DFT results

Compound	Symmetry	Case	Theory	Calculated width of the largest electronic gap close to E$_{F}$ [eV]	Calculated gap between the highest occupied and lowest unoccupied levels [eV]
Cd$_{2}$SeTe	Pm, no. 6	$\mathrm{V_{Cd}}^{×}$ defect (site 4 of 6), calculated in a cell of 24 atoms	DFT-HSE06	1.324	0.000
InGa$_{2}$AlAs$_{4}$	I$\bar{4}$2m, no. 121	$\mathrm{Ge_{Ga}}$ defect, substituted fraction x = 1/10	DFT-r2SCAN	0.745	0.000
W3MoS6Se2	P-6m2	-	HSEsol	0.574	0.574
Sr$_{3}$GeO	Pnma, no. 62	-	DFT-r2SCAN	0.634	0.634